First-principles data

PdLa2Mg2 (I4/mmm) / HSE06 / density of electronic states g(E) within roughly 0.2 eV on either side of the Fermi level: 0.646 states/eV per atom